We ran r²SCAN+rVV10//rev-vdW-DF2 on SiHOC(CF3)(CHC(CF3)(O)) adsorbed on Ir(211) (remark: the same calculation in rev-vdW-DF2 missed its lab check) and found that its formation energy with respect to gaseous H₂O, CH₄, SiH₄, HF and H₂ is 5.31 eV.